Simulation summary

* Pt2Pd2Sn, thin film exposing the (100) face, t_film ≈ 9 Å, surface ∥ parent {100}_tet: DFT (PBEsol) work function 4.90 eV
* MgFeRhPt [F-43m, #216], (110) face, thickness t = 8.6 Å: r2SCAN meta-GGA work function 4.43 eV
* bct Sn [I4/mmm], (101) surface, 12.8 Å film: DFT (PBEsol) work function 4.08 eV [experimental value: Sn (β, tetragonal, I41/amd): work function = 4.38 eV (photoelectric)]
* Ca3Ni2Ga4 [C2/m, #12], (010) face, thickness t = 4.3 Å: HSE06 hybrid DFT work function 2.90 eV
* Sr6MgAg, thin film exposing the (100) face, t_film ≈ 9 Å, surface ∥ parent {110}_tet: DFT (PBEsol) work function 2.69 eV
* Mo2Cr [P-3m1, #164], (0001) face, thickness t = 13.2 Å: r2SCAN meta-GGA work function 3.89 eV
* TiNi5 [Cmmm, #65], (010) face, thickness t = 5.3 Å: MS-PBEl work function 4.40 eV
* Ti3Cu [P4/mmm, #123], (110) face, thickness t = 8.1 Å: r2SCAN+rVV10 work function 4.12 eV